PBE run on wurtzite CdO (space group P63mc), -1% biaxial strain in the (11-20) plane finished: calculated energy gap = 0.0 eV [measured: unstrained CdO (Fm-3m): optical gap 2.3 eV]
r2SCAN run on 2H-CuInO2 (space group P63/mmc), +3.6% shear strain between [11-20] and [0001] finished: calculated energy gap = 0.7 eV